{"compound": "transition state for diffusion of C into the ferromagnetic Ni(111) surface", "system": "2.1 C/nm², most stable subsurface site at depth ≤ 2.15 Å ↔ most stable site at depth 2.15–4.3 Å", "method": "rev-vdW-DF2", "height of C above the clean surface's top atoms [Å]": -1.91, "distance from C to the nearest Ni [Å]": 1.70, "Bader charge of C [e]": -0.49, "change in the slab's magnetic moment [μB]": -3.1}
{"compound": "transition state for diffusion of C into the N-terminated ε-TaN(10-11) surface", "system": "1.2 C/nm², most stable subsurface site at depth ≤ 2.15 Å ↔ most stable site at depth 2.15–4.3 Å", "method": "rev-vdW-DF2", "remark": "the saddle leads to a state with a displaced host atom", "height of C above the clean surface's top atoms [Å]": -3.73, "distance from C to the nearest Ta [Å]": 1.99, "distance from C to the nearest N [Å]": 2.38, "Bader charge of C [e]": -1.32}